## LaScGe2O7 (space group C2)
r²SCAN results
density-of-states mass of conduction electrons: 0.51 m0
effective conduction band density of states (300 K): 9.2e+18 cm⁻³
energy distance from the lowest conduction band to the next: 0.83 eV
hole mass: 2.4 m0
hole density-of-states effective mass: 4.2 m0
NV (300 K): 2.2e+20 cm⁻³

## hexagonal SrPdO3 (space group P6_3mc)
r²SCAN results
density-of-states mass of conduction electrons: 7.4 m0
effective conduction band density of states (300 K): 5.1e+20 cm⁻³
energy distance from the lowest conduction band to the next: 0.00 eV
hole mass: 2.8 m0
hole density-of-states effective mass: 5.8 m0
NV (300 K): 3.5e+20 cm⁻³

## monoclinic Tl2CrO4 (space group C2/m)
r²SCAN results
density-of-states mass of conduction electrons: 3.4 m0
effective conduction band density of states (300 K): 1.6e+20 cm⁻³
energy distance from the lowest conduction band to the next: 0.04 eV
hole mass: 1.8 m0
hole density-of-states effective mass: 2.1 m0
NV (300 K): 7.8e+19 cm⁻³

## tetragonal Hg2CdF6 (space group P4_2/mnm)
r²SCAN results
density-of-states mass of conduction electrons: 0.40 m0
effective conduction band density of states (300 K): 6.4e+18 cm⁻³
energy distance from the lowest conduction band to the next: 1.51 eV
hole mass: 2.4 m0
hole density-of-states effective mass: 2.3 m0
NV (300 K): 8.9e+19 cm⁻³

## monoclinic Na2TaNbN4 (space group P2/m)
r²SCAN results
density-of-states mass of conduction electrons: 1.0 m0
effective conduction band density of states (300 K): 2.5e+19 cm⁻³
energy distance from the lowest conduction band to the next: 0.05 eV
hole mass: 0.42 m0
hole density-of-states effective mass: 1.5 m0
NV (300 K): 4.5e+19 cm⁻³

## BaLa2TiN4 (space group Cmcm)
r²SCAN results
density-of-states mass of conduction electrons: 0.62 m0
effective conduction band density of states (300 K): 1.2e+19 cm⁻³
energy distance from the lowest conduction band to the next: 0.43 eV
hole mass: 3.2 m0
hole density-of-states effective mass: 5.1 m0
NV (300 K): 2.9e+20 cm⁻³

## orthorhombic YNbON2 (space group Pmc2_1)
r²SCAN results
density-of-states mass of conduction electrons: 0.93 m0
effective conduction band density of states (300 K): 2.2e+19 cm⁻³
energy distance from the lowest conduction band to the next: 0.35 eV
hole mass: 2.4 m0
hole density-of-states effective mass: 4.4 m0
NV (300 K): 2.3e+20 cm⁻³

## trigonal AgMnVCl6 (space group P-31c)
r2SCAN+U results
density-of-states mass of conduction electrons: 3.2 m0
effective conduction band density of states (300 K): 1.4e+20 cm⁻³
energy offset of the next same-spin conduction band: 0.00 eV
energy distance to the bottom of the conduction band of opposite spin: 1.32 eV
hole mass: 1.5 m0
hole density-of-states effective mass: 1.5 m0

## Sr2CaTe3 (space group Immm)
r2SCAN+rVV10 results
density-of-states mass of conduction electrons: 0.90 m0
effective conduction band density of states (300 K): 2.1e+19 cm⁻³
energy distance from the lowest conduction band to the next: 0.46 eV
hole mass: 0.64 m0
hole density-of-states effective mass: 1.1 m0
NV (300 K): 2.9e+19 cm⁻³

## cubic ZrRhAs (space group F-43m)
r²SCAN results
density-of-states mass of conduction electrons: 3.4 m0
effective conduction band density of states (300 K): 1.6e+20 cm⁻³
energy distance from the lowest conduction band to the next: 0.15 eV
hole mass: 0.49 m0
hole density-of-states effective mass: 1.6 m0
NV (300 K): 4.9e+19 cm⁻³

## triclinic Ca10(CO3)(PO4)6 (space group P1)
r²SCAN results
density-of-states mass of conduction electrons: 0.64 m0
effective conduction band density of states (300 K): 1.3e+19 cm⁻³
energy distance from the lowest conduction band to the next: 0.37 eV
hole density-of-states effective mass: 19 m0
NV (300 K): 2.1e+21 cm⁻³
energy offset between the first and second valence bands: 0.16 eV

## triclinic CrZrO4 (space group P1)
r2SCAN+U results
density-of-states mass of conduction electrons: 7.6 m0
effective conduction band density of states (300 K): 5.3e+20 cm⁻³
energy offset of the next same-spin conduction band: 0.01 eV
energy distance to the bottom of the conduction band of opposite spin: 1.58 eV
hole mass: 8.8 m0
hole density-of-states effective mass: 5.3 m0